DFT results

At the r²SCAN level, Y3ScO6 (space group R-3) (-2% uniaxial strain along [11-20]) shows a lowest zone-center optical phonon frequency (negative if imaginary) of 107.4 cm-1, a relative permittivity εr (electronic contribution, averaged over directions) of 3.859 and a long-wavelength index of refraction (isotropic average) of 1.964.